Calculated properties

the gas-phase dissociation PhSH → C6H5S (SMILES [S]c1ccccc1) + H (parent molecule: benzenethiol) was studied in r²SCAN-D4//ωB97X-D3(BJ) (remark: not checked against measurements), where its bond dissociation energy at 0 K equals 3.27 eV. Within r²SCAN-D4//ωB97X-D3(BJ), the gas-phase dissociation SiPhCl2 → SiPhCl + Cl (remark: not checked against measurements) is found to have a bond dissociation energy at 0 K of 3.55 eV. Within ωB97M-V//ωB97X-D3(BJ), the gas-phase dissociation SnCpCl3 → SnCpCl2 + Cl (remark: not checked against measurements) is found to have a bond dissociation energy at 0 K of 3.65 eV. O atom loss from gaseous Co(O)H2 to form CoH2 was studied in ωB97M-V//ωB97X-D3(BJ) (remark: not checked against measurements; unsure, as CCSD(T) disagrees; the double hybrid and the other functionals disagree; a species has a lower, rearranged form; the neutral has a lower form), where its bond dissociation energy at 0 K equals 2.68 eV. Within ωB97M-V//ωB97X-D3(BJ), the Ga + OAc dissociation channel of the isolated Ga(OAc) molecule (remark: not checked against measurements) is found to have a bond dissociation energy at 0 K of 4.75 eV. Within PBE0-D3(BJ)//ωB97X-D3(BJ), the B–Br bond in gas-phase BBr (remark: not checked against measurements) is found to have a bond dissociation energy at 0 K of 4.41 eV. Within B2GP-PLYP-D3(BJ)//ωB97X-D3(BJ), H atom loss from gaseous SiHBr3 to form SiBr3 (remark: not checked against measurements) is found to have a bond dissociation energy at 0 K of 3.62 eV. Within PBE0-D3(BJ)//ωB97X-D3(BJ), the gas-phase dissociation PHMe2 → PMe2 + H (remark: not checked against measurements) is found to have a bond dissociation energy at 0 K of 3.23 eV.